When a neutral Se vacancy in Ba2BiFeSe5 [Pnma] (site 8d at 0.06 0.54 0.69, Se-rich) is calculated with r2SCAN+rVV10, the formation energy is 2.23 eV. We ran r2SCAN on a dilute solid solution of copper in alpha-IrSn$_4$ (remark: it replaces Sn; with a chemical potential of 0.0 eV for the replaced atom) and found that its heat of solution from its element is 0.33 eV. We ran r2SCAN on a (10$\bar{1}$)-oriented surface of Hf2 N6 Sc1 Zr3 [C2/m] (Hf2 N6 Sc1 Zr3 termination above Hf2 N6 Sc1 Zr3) and found that its outer atoms move out from slab middle (N) is 0.04 Å, its outer atoms move out from slab middle (Zr) is -0.12 Å, its outer atoms move out from slab middle (Hf) is -0.12 Å and its outer atoms move out from slab middle (Sc) is -0.06 Å. We ran r2SCAN+rVV10 with HSE06 band edges on a substitutional Ba impurity at the K site (BaK) in As1 K1 Li2 Se4 [I$\bar{4}$2m] (remark: further charges may be stable) and found that its transition level above valence band (+1/0) is 1.67 eV and its transition level below conduction band (+1/0) is 0.12 eV. We ran r2SCAN on a (01$\bar{1}$2)-oriented surface of Ba3 In4 O9 [R32] (O termination above Ba, from the bulk band edges) and found that its ionization potential is 4.60 eV. When chromium phosphorus tetrasulfide [C2/m] is calculated with r2SCAN+rVV10, the energy above hull is 100 meV/atom, the cohesive energy is 3.79 eV/atom and the density is 3.21 g/cm³. In experiments on CrPS4 (C2), the density is 2.88 g/cm³ (directly measured density). When a random mixed crystal of Zr$_{0.95}$Ce$_{0.05}$O$_2$ [P2$_1$/c] is calculated with r2SCAN, the volume is 11.9 Å³/atom. We ran HSE06 on the (001) surface of KTlO [C2/m] (ending in Tl over O, from the bulk band edges) and found that its electron affinity is 2.50 eV. We ran r2SCAN with HSE06 band edges on a substitutional Mg impurity at the Y site (MgY) in double perovskite Ba$_2$YSbO$_6$ [Fm$\bar{3}$m] and found that its unpaired electrons (charge +2) is 1, its unpaired electrons (charge +1) is 0.00, its unpaired electrons (charge 0) is 1 and its unpaired electrons (charge -1) is 0.00. We ran r2SCAN+rVV10 with HSE06 band edges on interstitial H in TiSnO3 [P21/m] (remark: further charges may be stable) and found that its zero phonon line (hole capture at charge 0) is 2.16 eV, its relaxation energy (hole capture at charge 0) is 0.75 eV, its mean phonon energy (hole capture at charge 0) is 76 meV, its lower bound on the Huang Rhys factor (hole capture at charge 0) is 9.9, its classical barrier to nonradiative capture (hole capture at charge 0) is 0.66 eV and its emission peak if radiative (hole capture at charge 0) is 1.41 eV. When a (100)-oriented surface of Al1 Pt4 Si3 [Pm] (half a layer of Si termination above Si and 2 Pt) is calculated with r2SCAN, the work function is 4.96 eV. We ran HSE06 on a (20$\bar{1}$)-oriented surface of As3 Ge1 Si2 [C2/m] (As termination above 2 As, from the bulk band edges) and found that its electron affinity is 3.89 eV.